Simulation summary

At the MACE-MPA-0 (machine-learned potential) level, ordered NiGe0.25Si0.75 (Amm2, no. 38) shows an average volume per atom of 12 Å^3/atom. According to PBE+D3(BJ), ordered Cd0.5Zn0.5Se (R3m, no. 160) has an average volume per atom of 25 Å^3/atom.